| Crystal | Case | Method | Remark | Result |
|---|---|---|---|---|
| 7 at.% F-doped silica glass (SiOF) modeled as Si36F8O68 | one Kr atom, at the bottleneck of one simulation cell, within a ring of 11 Si and 11 O, centered 2.11 Å from the nearest atom of the unperturbed glass, shortest contact Kr···O 2.88 Å | transition-state theory on r2SCAN+rVV10 | not checked against measurements; the glass is a bond-switching model; may hold only below about 10^5 Pa; uncertain by an order of magnitude or more; a real film may be far more permeable | log10(P in mol/m/s/Pa) for the given cell, dilute-gas regime, 25 °C -30.1 |
| amorphous sp²-BN | one NH3 molecule, at the bottleneck of one simulation cell, within a ring of 9 B and 9 N, centered 2.48 Å from the nearest atom of the unperturbed glass, shortest contact H···N 1.96 Å | transition-state theory on r2SCAN+rVV10 | not checked against measurements; the glass is a bond-switching model; may hold only below about 10^-11 Pa; for the intact gas, which may also react with the glass; the barrier is only a lower bound for its path; one of the path's saddles is unconfirmed, so the barrier may be too low; a lower path may be missing; uncertain by an order of magnitude or more; a real film may be far more permeable | log10(P in mol/m/s/Pa) for the given cell, dilute-gas regime, 25 °C -24.8 |
| low-density SiO2 glass | one H2 molecule, at the bottleneck of one simulation cell, within a ring of 9 Si and 9 O, centered 2.32 Å from the nearest atom of the unperturbed glass, shortest contact H···O 2.15 Å | transition-state theory on r2SCAN+rVV10 | not checked against measurements; the glass is a bond-switching model; may be far too high, as there is hardly a barrier; uncertain by an order of magnitude or more; a real film may be far more permeable | log10(P in mol/m/s/Pa) for the given cell, dilute-gas regime, 25 °C -16.5; log10(P in mol/m/s/Pa) for the given cell, dilute-gas regime, 200 °C -15.0; log10(P in mol/m/s/Pa) for the given cell, dilute-gas regime, 400 °C -14.2; log10(P in mol/m/s/Pa) for the given cell, dilute-gas regime, 900 °C -13.2 |
| SiOCN (amorphous, 11 at% H, model formula Si40O40N18C10H14) | one CO molecule | transition-state theory on rev-vdW-DF2 on r2SCAN+rVV10 geometries | not checked against measurements; the glass is a bond-switching model; for the intact gas, which may also react with the glass; uncertain by an order of magnitude or more; a real film may be far more permeable; in some cells the barrier is only a lower bound for its path | base-10 logarithm of the dilute-gas permeability P in mol/(m s Pa) at 25 °C, median across 5 cells -30.4; base-10 logarithm of the dilute-gas permeability P in mol/(m s Pa) at 200 °C, median across 5 cells -24.7; base-10 logarithm of the dilute-gas permeability P in mol/(m s Pa) at 400 °C, median across 5 cells -21.8 |
| Si42C10O64 model of amorphous silicon oxycarbide containing 9 at.% carbon and no hydrogen | one H2O molecule, at the bottleneck of one simulation cell, within a ring of 7 Si and 7 O, centered 2.28 Å from the nearest atom of the unperturbed glass, shortest contact H···O 1.88 Å | transition-state theory on r2SCAN+rVV10 | not checked against measurements; the glass is a bond-switching model; for the intact gas, which may also react with the glass; uncertain by an order of magnitude or more; a real film may be far more permeable | log10(P in mol/m/s/Pa) for the given cell, dilute-gas regime, 200 °C -17.4; log10(P in mol/m/s/Pa) for the given cell, dilute-gas regime, 400 °C -16.8; log10(P in mol/m/s/Pa) for the given cell, dilute-gas regime, 900 °C -16.0 |
| phosphosilicate glass (PSG) with P:Si = 1:8 (Si32P4O74 model) | one Cl2 molecule | transition-state theory on PBE0-D3(BJ) on r2SCAN+rVV10 geometries | not checked against measurements; the glass is a bond-switching model; uncertain by an order of magnitude or more; a real film may be far more permeable; in some cells what the saddle joins is unconfirmed, or the top is approximate, as no saddle converged, or the gas only turns or shifts at the saddle | base-10 logarithm of the dilute-gas permeability P in mol/(m s Pa) at 25 °C, median across 5 cells -42.7; base-10 logarithm of the dilute-gas permeability P in mol/(m s Pa) at 200 °C, median across 5 cells -33.0; base-10 logarithm of the dilute-gas permeability P in mol/(m s Pa) at 400 °C, median across 5 cells -28.0; base-10 logarithm of the dilute-gas permeability P in mol/(m s Pa) at 900 °C, median across 5 cells -22.9 |
| OSG (SiCOH) with one methyl group per three Si atoms (modeled as Si30C10O55H30) | one HF molecule | transition-state theory on PBE0-D3(BJ) on r2SCAN+rVV10 geometries | not checked against measurements; the glass is a bond-switching model; uncertain by an order of magnitude or more; a real film may be far more permeable; in some cells a lower path may be missing, or the gas only turns or shifts at the saddle | base-10 logarithm of the dilute-gas permeability P in mol/(m s Pa) at 200 °C, median across 5 cells -12.9; base-10 logarithm of the dilute-gas permeability P in mol/(m s Pa) at 400 °C, median across 5 cells -13.0 |
| amorphous Al2SiO5 | one H2O molecule | transition-state theory on r2SCAN on r2SCAN+rVV10 geometries | not checked against measurements; a learned potential made the glass; for the intact gas, which may also react with the glass; uncertain by an order of magnitude or more; a real film may be far more permeable; in some cells a lower path may be missing, or one of the path's saddles is unconfirmed, so the barrier may be too low | base-10 logarithm of the dilute-gas permeability P in mol/(m s Pa) at 200 °C, median across 5 cells -28.3; base-10 logarithm of the dilute-gas permeability P in mol/(m s Pa) at 400 °C, median across 5 cells -24.7; base-10 logarithm of the dilute-gas permeability P in mol/(m s Pa) at 900 °C, median across 5 cells -21.0 |
| p-OSG (SiCOH) with 2 CH3 per 3 Si (cell composition Si27C18O45H54) | one He atom | transition-state theory on PBE0-D3(BJ) on r2SCAN+rVV10 geometries | not checked against measurements; the glass is a bond-switching model; may be far too high, as there is hardly a barrier; uncertain by an order of magnitude or more; a real film may be far more permeable; in some cells the top is approximate, as no saddle converged | base-10 logarithm of the dilute-gas permeability P in mol/(m s Pa) at 25 °C, median across 5 cells -11.7; base-10 logarithm of the dilute-gas permeability P in mol/(m s Pa) at 200 °C, median across 5 cells -11.8; base-10 logarithm of the dilute-gas permeability P in mol/(m s Pa) at 400 °C, median across 5 cells -11.7 |
| Si4O5N2 (amorphous) | one HF molecule | transition-state theory on r2SCAN+rVV10 | not checked against measurements; a learned potential made the glass; for the intact gas, which may also react with the glass; uncertain by an order of magnitude or more; a real film may be far more permeable; in some cells the gas reacts beyond the saddle, or one of the path's saddles is unconfirmed, so the barrier may be too low, or the top is approximate, as no saddle converged | base-10 logarithm of the dilute-gas permeability P in mol/(m s Pa) at 200 °C, median across 5 cells -20.3; base-10 logarithm of the dilute-gas permeability P in mol/(m s Pa) at 400 °C, median across 5 cells -18.7; base-10 logarithm of the dilute-gas permeability P in mol/(m s Pa) at 900 °C, median across 5 cells -17.0 |
| amorphous SiBCN with 8% H (modelled as Si28B24N54C8H10) | one triplet O2 molecule, at one cell's bottleneck, in a ring of 7 Si, 4 B and 11 N atoms, centred 1.86 Å from the nearest atom of the undisturbed glass, closest contact O to H 2.14 Å | transition-state theory on r2SCAN+rVV10 | not checked against measurements; the glass is a bond-switching model; the search can miss sites where the gas takes an electron or reacts; for the intact gas, which may also react with the glass; uncertain by an order of magnitude or more; a real film may be far more permeable | log10(P in mol/m/s/Pa) for the given cell, dilute-gas regime, 200 °C -23.6; log10(P in mol/m/s/Pa) for the given cell, dilute-gas regime, 400 °C -21.1 |
| hydrogenated amorphous silicon carbonitride (a-SiCN:H, 21 at.% H, Si46N32C26H28 cell) | one H2 molecule, bottleneck of one simulation box, ring composition Si8C4N4, nearest atom of the unperturbed glass 1.62 Å from the center, minimum guest–host separation r(H···H) = 1.57 Å | transition-state theory on r2SCAN+rVV10 | not checked against measurements; the glass is a bond-switching model; for the intact gas, which may also react with the glass; uncertain by an order of magnitude or more; a real film may be far more permeable | log10(P in mol/m/s/Pa) for the given cell, dilute-gas regime, 25 °C -24.8; log10(P in mol/m/s/Pa) for the given cell, dilute-gas regime, 200 °C -20.5; log10(P in mol/m/s/Pa) for the given cell, dilute-gas regime, 400 °C -18.3 |